{"formula": "clinopyroxene CaMgGe2O6", "case": "(010) facet, MgO2-terminated, with CaO2 beneath, from the bulk band edges", "xc": "DFT-HSE06", "electron affinity [eV]": 2.93}
{"formula": "Ag4MnSb2S6", "sg": "#14", "case": "(001) facet, S-terminated, with Sb beneath, from the bulk band edges", "xc": "DFT-r2SCAN", "electron affinity [eV]": 3.97}
{"formula": "rock-salt MgS", "sg": "#225", "case": "(210) facet, MgS-terminated, with MgS beneath, from the bulk band edges", "xc": "DFT-HSE06", "electron affinity [eV]": 2.27}
{"formula": "α-SnS", "sg": "Pnma", "case": "(011) surface, ending in S over Sn, from the bulk band edges", "xc": "DFT-HSE06", "electron affinity [eV]": 3.82, "measured": "SnS (Pnma): electron affinity 3.65 eV (single crystal, 300 K, XPS and IPES)"}
{"formula": "BaTe2", "sg": "#62", "case": "(210) facet, Ba-terminated, with 2 Te beneath, from the bulk band edges", "xc": "DFT-HSE06", "electron affinity [eV]": 3.43}
{"formula": "ZnMn3O7", "sg": "#148", "case": "(10-14) facet, terminated by a half-occupied layer of O, with O, a half-occupied layer of Zn, Mn, a half-occupied layer of O and Mn beneath, from the bulk band edges", "xc": "DFT-HSE06", "electron affinity [eV]": 4.55}
{"formula": "GaAlO3", "sg": "#33", "case": "(100) facet, terminated by 3 O, with 2 O beneath, from the bulk band edges", "xc": "DFT-r2SCAN", "electron affinity [eV]": 3.62}
{"formula": "InSb(P2O7)2", "sg": "#33", "case": "(001) facet, O-terminated, with O and O beneath, from the bulk band edges", "xc": "DFT-r2SCAN", "electron affinity [eV]": 6.18}
{"formula": "La3BO3N2", "sg": "#62", "case": "(101) facet, LaN-terminated, with O beneath, from the bulk band edges", "xc": "DFT-HSE06", "electron affinity [eV]": 1.78}
{"formula": "Sr3Ti2O5F4", "sg": "#139", "case": "(101) facet, terminated by a half-occupied layer of Sr, with O beneath, from the bulk band edges", "xc": "DFT-HSE06", "electron affinity [eV]": 2.22}
{"formula": "TlSnPS4", "sg": "#33", "case": "(010) facet, terminated by Tl (out of TlPS), with S, S, PS (out of TlPS), Sn, S, S, Sn, TlPS, S, S, S, S, TlPS and Sn beneath, from the bulk band edges", "xc": "r²SCAN+rVV10", "electron affinity [eV]": 3.22}
{"formula": "BaSO4", "sg": "Pnma", "case": "(100) surface, ending in BaO over 3 O, from the bulk band edges", "xc": "DFT-HSE06", "electron affinity [eV]": -1.49}
{"formula": "InF2", "sg": "#15", "case": "(111) facet, F-terminated, with F and F beneath, from the bulk band edges", "xc": "DFT-HSE06", "electron affinity [eV]": 3.92}
{"formula": "Rb3Tm2Cu4Br13", "sg": "#201", "case": "(100) facet, terminated by Rb3Br4 (out of Rb3Br5), with 2 Cu beneath, from the bulk band edges", "xc": "r²SCAN+rVV10", "remark": "4f levels left out", "electron affinity [eV]": 2.18}
{"formula": "MgCrO4", "sg": "#12", "case": "(110) facet, O-terminated, with O and Mg beneath, from the bulk band edges", "xc": "DFT-r2SCAN", "electron affinity [eV]": 4.66}
{"formula": "SrCaCu(PO4)2", "sg": "#2", "case": "(01-1) facet, O-terminated, with O and CuO2 beneath, from the bulk band edges", "xc": "DFT-r2SCAN", "electron affinity [eV]": 4.45}
{"formula": "Sc2GeO5", "sg": "#15", "case": "(001) facet, GeO-terminated, with Sc beneath, from the bulk band edges", "xc": "DFT-HSE06", "electron affinity [eV]": 1.10}
{"formula": "Cd2TeSe", "sg": "P3m1", "case": "(10-10) surface, ending in CdTe over CdSe, from the bulk band edges", "xc": "r²SCAN+rVV10", "electron affinity [eV]": 4.92}
{"formula": "AgVP2O7", "sg": "P21/c", "case": "(001) surface, ending in 2 O over P2O, 2 O and O, from the bulk band edges", "xc": "DFT-HSE06", "electron affinity [eV]": 6.67}
{"formula": "BaF4", "sg": "P21/m", "case": "(010) surface, ending in BaF4 over BaF4, from the bulk band edges", "xc": "DFT-HSE06", "electron affinity [eV]": 5.43}
{"formula": "NdZnAsO", "sg": "#129", "case": "(101) facet, Nd-terminated, with ZnO beneath, from the bulk band edges", "xc": "DFT-HSE06", "remark": "4f levels left out", "electron affinity [eV]": 1.50}
{"formula": "Y2As4O9", "sg": "P-1", "case": "(010) surface, ending in O over Y, from the bulk band edges", "xc": "DFT-r2SCAN", "electron affinity [eV]": 2.41}
{"formula": "TiNb3O6", "sg": "#148", "case": "(21-34) facet, terminated by TiO2 (out of TiNb3O6), with NbO2 (out of TiNb3O6), TiNb2O4 (out of TiNb3O6), Nb3O4 (out of TiNb3O6) and TiNb3O6 beneath, from the bulk band edges", "xc": "DFT-HSE06", "electron affinity [eV]": 3.02}
{"formula": "Ba(BF4)2", "sg": "#12", "case": "(100) facet, F-terminated, with B beneath, from the bulk band edges", "xc": "DFT-r2SCAN", "electron affinity [eV]": 2.11}